At the r2SCAN level, VRhIr2 (Cmcm) shows an imaginary dielectric function ε2 (interband only) at 0.5 eV of 46, an imaginary dielectric function ε2 (interband only) at 0.75 eV of 39, an imaginary dielectric function ε2 (interband only) at 1 eV of 37, an imaginary dielectric function ε2 (interband only) at 1.25 eV of 48, an imaginary dielectric function ε2 (interband only) at 1.5 eV of 53 and an imaginary dielectric function ε2 (interband only) at 2 eV of 57.

At the r2SCAN+rVV10 level, C15H12FN3O2 (P-1) shows a b-axis electron effective mass of 1.9 m_0 and an effective electron mass at 11° to the [101] direction of 47 m_0.

At the r2SCAN+rVV10 level, Cm(NO3)(OH)2 (P21) shows a b-axis electron effective mass of 3.7 m_0 and an electron effective mass along a direction 11° from [001] of 48 m_0.

At the r2SCAN level, La2Ir2CuSi3 (lanthanum iridium copper silicide) (Amm2) shows a density of electronic states at εF of 0.47 per eV per atom.

At the r2SCAN level, intermetallic Y3Mg7Ru (P63/mmc) shows an imaginary dielectric function ε2 (interband only) at 3 eV of 9.8 and an imaginary dielectric function ε2 (interband only) at 5 eV of 4.2.

At the r2SCAN+U level, NiSbO2 (R-3m) shows a distance between the nearest antimony and oxygen atoms of 2.04 angstrom and a distance between the nearest nickel and oxygen atoms of 2.08 angstrom.

According to r2SCAN, InGa2N3 (Cmc21) has an average In Bader charge of 1.57 e, an average Ga Bader charge of 1.65 e and an average N Bader charge of -1.62 e.

At the r2SCAN level, PdInSb (palladium indium antimonide) (P42/mmc) shows a distance between the nearest palladium and indium atoms of 2.81 angstrom and a distance between the nearest palladium and antimony atoms of 2.81 angstrom.